Calculated properties

## a-InGaZnO4 (cooling rate 270 K/ps), O atom (bonded to 1 In, 1 Ga and 2 Zn; 3.49 Å from the defect) at interstitial H (charge -1; as a hydroxyl; nearest metals Ga at 2.5 Å, In at 2.7 Å, Zn at 3.0 Å, In at 3.4 Å and In at 3.5 Å)
LAK on r²SCAN geometries results
remark: such values missed their lab check; a learned potential made the glass; it may ionize in a larger cell; metals trap two of the electrons, and in HSE06 such forms are almost never as stable as charge +1; the sign means little, as η is near 1
¹⁷O quadrupolar coupling constant C_Q: -3.25 MHz

## O diffusion along the coincidence interface of Mo(110) with Ta-terminated WC-type TaN(0001), 15:14 surface unit cells, twist angle 0.4°, in-plane strain in TaN of 1.4% and -0.7%
DFT (PBEsol) results
remark: the same calculation in r2SCAN missed its lab check; an idealized interface
activation energy for diffusion along [-111] (including any defect formation energy): 1.99 eV
activation energy for diffusion along [1-12] (including any defect formation energy): 1.74 eV

## interstitial H in a non-crystalline In-Ga-Zn mixed oxide (In:Ga:Zn = 3:2:1 by moles of metal), charge state +1, H forms a hydroxyl on an O with two In neighbours (2.20, 2.21 Å), nearest other O 1.71 Å from H
r2SCAN meta-GGA results
remark: a learned potential made the glass; this method's wavenumbers just missed their lab check
harmonic O–H stretch wavenumber: 3031 cm⁻¹
interatomic distance of the O–H bond: 1.002 Å
net atomic charge of H from Bader analysis: 0.61 e

## sublimation 1/2 Al2(C4H10NO)2(Me)4(s) → AlC6H16NO(g) (C4H10NO has SMILES CNCCC[O-]), 2 formula units per primitive cell of the P21/c molecular crystal
r²SCAN+rVV10//rev-vdW-DF2 results
remark: the same calculation in rev-vdW-DF2 missed its lab check on differences between like compounds
static energy of sublimation ΔE_sub, phonons and molecular vibrations excluded: 132.6 kJ mol⁻¹
enthalpy change on sublimation at 298 K: 126.1 kJ mol⁻¹

## otherwise H-covered 3C-SiC(001)-2×1, band of the bend of SiH bonded to two C and Si (the lower in wavenumber of 2 such; one mode per cell) at the reacting site after the step C2H2(g) → C2H2* (at the two atoms of one dimer (bare Si and bare Si)), 1.5 nm² cell
DFT (PBEsol) results
remark: the product may have lower forms; less sure, as it couples to atoms that were held
harmonic frequency ω: 621 cm⁻¹

## Si-terminated RhSi(011) surface (MnP type, axes b < a < c) with adsorbed Rh atoms, slab area 1.58 × 10⁻¹⁴ cm² per cell
RPBE//rev-vdW-DF2 results
remark: not checked against measurements; lies above a mixture of thinner and denser layers in rev-vdW-DF2
mean energy of formation per adsorbate from Rh(s) at 2.5 per nm²: 0.32 eV
mean energy of formation per adsorbate from Rh(s) at 5.1 per nm²: 0.32 eV

## a single Ru adatom at an A step (with a square microfacet), with Sn in every third site of its edge, of Ru(0001)
transition-state theory on RPBE with PBEsol's prefactor results
remark: the same calculation in r2SCAN+rVV10 missed its lab check on barriers; the adatom is metastable, as it's lower once it enters or rearranges the surface; functionals disagree on its spin; the added element's arrangement is assumed; the prefactor is assumed, and may be tenfold off
rate constant k(25 °C) per path for descent of the step by the exchange mechanism: 120000 s⁻¹
rate constant k(100 °C) per path for descent of the step by the exchange mechanism: 3.7e+06 s⁻¹
rate constant k(250 °C) per path for descent of the step by the exchange mechanism: 1.9e+08 s⁻¹
rate constant k(400 °C) per path for descent of the step by the exchange mechanism: 1.7e+09 s⁻¹

## the reaction Al(CH3CH(CH2)CH3)3* → Al(CH3CH(CH2)CH3)2* + CH3CH(CH2)CH3* on Al/Ni-terminated NiAl(110) precovered with 1.8 (Cp) per nm², 1.64 nm² cell
RPBE//rev-vdW-DF2 results
remark: the saddle has no imaginary mode on a rigid slab; getting through the layer probably has a higher barrier
saddle-point energy with respect to the gaseous reactant: 1.45 eV